First-principles data

According to DFT-r2SCAN, monoclinic Ta2Ti6Si5Ge3 in Pm has a density of states within about 0.4 eV of the Fermi level of 0.540 states/eV per atom.

At the BEEF-vdW level, the (100) face of orthorhombic Fe3PtNi2 in Pmma (5.5 Å film) shows a density of states within about 0.2 eV of the Fermi level of 0.996 states/eV per atom, a spin polarisation near the Fermi level of -60.84 % and a largest spin moment on one atom of 3.065 μB.

According to DFT-r2SCAN, a neutral phosphorus vacancy in orthorhombic K2CuP in Cmcm (32-atom cell, from the pure elements) has a formation energy of 4.04 eV.

According to DFT-PBEsol, tetragonal La5YAg4 in P4/mmm has a bulk modulus of 49 GPa.

At the r2SCAN+rVV10 level, a neutral gallium-on-platinum antisite in monoclinic Rh6PtGa in C2/m (32-atom cell, from the pure elements) (remark: doubtful: it includes the strain energy of another functional's geometry) shows a formation energy of -1.39 eV.

At the SevenNet-l3i5 (machine-learned potential) level, hexagonal HfRuGa in P-62m (remark: without LO-TO splitting) shows a highest zone-center phonon of 246 cm-1.

According to optB88-vdW, a neutral sulfur vacancy (site 2 of 5) in monoclinic CdZn4S5 in Cm (30-atom cell, from the pure elements) (remark: doubtful: it includes the strain energy of another functional's geometry) has a formation energy of 3.10 eV.

According to SOGGA11, Te substituting for As in Li2ThAs2 in P-3m1 (1 in 18) (remark: doubtful: it includes the strain energy of another functional's geometry) has a substitution energy of -0.03 eV.

At the DFT-PBEsol level, cubic Hf4Si3Ge in Pm-3m shows a volume of 18.9 Å³/atom.

At the optPBE-vdW level, tetragonal Cd4AsSe2I in I-42m (remark: doubtful) shows a hole mass (harmonic mean over directions) of 0.123 m_e.

At the r2SCAN+SOC level, a silicon substitutional on tin in L12 Pt3Sn (12.5% Si) shows a density of states within about 0.4 eV of the Fermi level of 0.330 states/eV per atom.

According to DFT-HSE06, a slab model of the (110) surface of Ti3Co2Cu (about 8 Å thick, with Ru for the outermost Co) has a density of states within about 0.2 eV of the Fermi level of 0.385 states/eV per atom.

At the BEEF-vdW level, the (100) face of tetragonal CaCu2P2 in P4/nmm (6.0 Å film) shows a work function of 4.54 eV.

According to DFT-HSE06, a titanium substitutional on hafnium (16-fold site) in monoclinic HfCr3 in C2/m (1 in 9) has a density of states within about 0.4 eV of the Fermi level of 0.474 states/eV per atom.

At the DFT-r2SCAN level, the (001) face of orthorhombic Zr2BN in Cmcm (6.4 Å film) shows a work function of 3.36 eV.

According to DFT-PBEsol, orthorhombic Ga2Al3P4As in Imm2 has a lowest optical phonon at the zone centre (negative if imaginary) of 73.72 cm⁻¹, a mean electronic relative permittivity of 9.495 and a long-wavelength refractive index (mean over directions) of 3.082.